{"formula": "Co1 Rh1 Ta4", "sg": "P4/mcc, tetragonal", "case": "substitutional copper on the cobalt site, 1 in 4", "xc": "DFT-PBEsol", "substitution energy [eV]": 1.15}
{"formula": "Ta3Sn", "sg": "Pm-3n", "case": "Na substituting for Ta, 1 in 24", "xc": "r2SCAN+SOC", "remark": "doubtful: it includes the strain energy of another functional's geometry", "substitution energy [eV]": 2.28}
{"formula": "As2 La1 O8 Sr1", "sg": "I-4, tetragonal", "case": "substitutional lead on the arsenic site (site 1 of 2), 1 in 4", "xc": "DFT (r2SCAN)", "substitution energy [eV]": 5.14}
{"formula": "BeCdSe2", "sg": "Pmn21", "case": "Au substituting for Be, 1 in 8", "xc": "r2SCAN-L", "remark": "doubtful: it includes the strain energy of another functional's geometry", "substitution energy [eV]": 2.52}
{"formula": "Al1 N2 Zr3", "sg": "P63/mmc, hexagonal", "case": "substitutional oxygen on the nitrogen site, 1 in 12", "xc": "DFT-PBEsol", "substitution energy [eV]": -1.52}
{"formula": "Ni5 Si1 Ti1", "sg": "P4/mmm, tetragonal", "case": "substitutional cobalt on the nickel site (12-fold site), 1 in 20", "xc": "optB86b-vdW", "remark": "doubtful: it includes the strain energy of another functional's geometry", "substitution energy [eV]": -0.03}
{"formula": "Ga5AlP3As3", "sg": "P3m1", "case": "Zn substituting for Ga (site 1 of 5), 1 in 15", "xc": "AM05", "remark": "doubtful: it includes the strain energy of another functional's geometry", "substitution energy [eV]": 0.72}
{"formula": "In2 Mn1 S6 Zr2", "sg": "C2/m, monoclinic", "case": "substitutional cadmium on the indium site, 1 in 6", "xc": "MACE-MPA-0 (machine-learned potential)", "remark": "not the ground state", "substitution energy [eV]": 0.45}
{"formula": "Lu1 O6 Sc1 Y2", "sg": "P-6m2, hexagonal", "case": "substitutional sulfur on the oxygen site (next to 3 Lu), 1 in 18", "xc": "DFT-PBEsol", "substitution energy [eV]": 4.50}
{"formula": "Al16 Pt7 Ti6", "sg": "Fm-3m, cubic", "case": "substitutional cobalt on the platinum site (site 1 of 2), 1 in 7", "xc": "TM", "substitution energy [eV]": 0.87}
{"formula": "Hf2TiTaN", "sg": "P4/mmm", "case": "Nb substituting for Hf, 1 in 12", "xc": "hybrid DFT (HSE06)", "substitution energy [eV]": 0.23}
{"formula": "Cu2 Rh1 Se4", "sg": "P2/m, monoclinic", "case": "substitutional bromine on the selenium site (next to 2 Cu and 2 Rh), 1 in 16", "xc": "DFT (r2SCAN)", "substitution energy [eV]": -0.28}
{"formula": "Ag1 Au1 Ba1 Mg2", "sg": "I4mm, tetragonal", "case": "substitutional yttrium on the barium site, 1 in 5", "xc": "SG4", "remark": "doubtful: it includes the strain energy of another functional's geometry", "substitution energy [eV]": 0.15}
{"formula": "LaTaO4", "sg": "Cmc21", "case": "Ir substituting for Ta, 1 in 4", "xc": "DFT (r2SCAN)", "substitution energy [eV]": 8.81}
{"formula": "Au1 C2 Cr4 Ge1", "sg": "P-6m2, hexagonal", "case": "substitutional antimony on the chromium site (site 2 of 2), 1 in 16", "xc": "DFT-PBEsol", "remark": "doubtful", "substitution energy [eV]": 2.94}
{"formula": "BaCa", "sg": "R-3m", "case": "Y substituting for Ca, 1 in 16", "xc": "DFT-PBEsol", "substitution energy [eV]": 0.69}
{"formula": "Al1 B1 In2 P4", "sg": "Amm2, orthorhombic", "case": "substitutional gallium on the aluminum site, 1 in 4", "xc": "hybrid DFT (HSE06)", "remark": "doubtful: it includes the strain energy of another functional's geometry", "substitution energy [eV]": 0.46}
{"formula": "Ag3 P1 Se4", "sg": "I-42m, tetragonal", "case": "substitutional gold on the silver site (site 1 of 2), 1 in 12", "xc": "PET-OMAD-S (machine-learned potential)", "substitution energy [eV]": 0.45}
{"formula": "RuB", "sg": "P-6m2", "case": "Pb substituting for Ru, 1 in 18", "xc": "DFT (r2SCAN)", "substitution energy [eV]": 6.24}
{"formula": "W", "sg": "Pm-3n, cubic", "case": "substitutional nickel (12-fold site), 1 in 32", "xc": "DFT (LDA)", "substitution energy [eV]": 0.31}
{"formula": "Pd9 Zn1 Zr2", "sg": "P4/mmm, tetragonal", "case": "substitutional iron on the palladium site (site 4 of 4), 1 in 36", "xc": "MACE-MPA-0 (machine-learned potential)", "substitution energy [eV]": 1.08}
{"formula": "N1 Sc2 Ti1 Zn1", "sg": "P2/m, monoclinic", "case": "substitutional gallium on the zinc site, 1 in 6", "xc": "DFT-PBEsol", "substitution energy [eV]": -0.97}
{"formula": "Pd2 Si1", "sg": "P31m, trigonal", "case": "substitutional aluminum on the palladium site (4-fold site), 1 in 18", "xc": "r2SCAN+SOC", "remark": "doubtful: it includes the strain energy of another functional's geometry", "substitution energy [eV]": 1.24}
{"formula": "As1 Cu3 S4", "sg": "P-43m, cubic", "case": "substitutional phosphorus on the copper site, 1 in 12", "xc": "rev-vdW-DF2", "remark": "doubtful: it includes the strain energy of another functional's geometry", "substitution energy [eV]": 0.94}
{"formula": "Al4 As1 In4 P7", "sg": "Pm, monoclinic", "case": "substitutional gallium on the indium site (site 3 of 4), 1 in 8", "xc": "hybrid DFT (HSE06)", "remark": "doubtful: it includes the strain energy of another functional's geometry", "substitution energy [eV]": -0.35}
{"formula": "As1 Ga4 In3 Sb6", "sg": "Cm, monoclinic", "case": "substitutional germanium on the antimony site (site 1 of 6), 1 in 18", "xc": "OFR2", "remark": "doubtful: it includes the strain energy of another functional's geometry", "substitution energy [eV]": 0.49}
{"formula": "epsilon-CoSi", "case": "substitutional bismuth on the cobalt site, 1 in 16", "xc": "optB86b-vdW", "remark": "doubtful: it includes the strain energy of another functional's geometry", "substitution energy [eV]": 7.92}
{"formula": "Al2 Cu9 Sr3", "sg": "C2/m, monoclinic", "case": "substitutional iron on the copper site (4-fold site), 1 in 18", "xc": "hybrid DFT (HSE06)", "substitution energy [eV]": 0.51}
{"formula": "Al2 Ti1", "sg": "P63/mmc, hexagonal", "case": "substitutional manganese on the titanium site, 1 in 12", "xc": "r2SCAN+rVV10", "substitution energy [eV]": 1.20}
{"formula": "RhPd3Te6", "sg": "R3", "case": "Cl substituting for Te (site 2 of 2), 1 in 18", "xc": "MS-PBEl", "remark": "doubtful: it includes the strain energy of another functional's geometry", "substitution energy [eV]": 0.22}
{"formula": "Cd1 Cs1 In1 P2", "sg": "C2/m, monoclinic", "case": "substitutional silicon on the phosphorus site (3-fold site), 1 in 12", "xc": "hybrid DFT (HSE06)", "substitution energy [eV]": 2.22}
{"formula": "Mg2 Sr3", "sg": "P4/mbm, tetragonal", "case": "substitutional zirconium on the strontium site (4-fold site), 1 in 18", "xc": "hybrid DFT (HSE06)", "remark": "doubtful", "substitution energy [eV]": 2.34}